We ran r2SCAN+rVV10 on Ru(0001) with Ni in a quarter of its top layer (remark: the added element's arrangement is assumed) and found that its d-band centre of top-layer Ni relative to the Fermi level is -1.58 eV and its d-band centre of top-layer Ru relative to the Fermi level is -1.55 eV.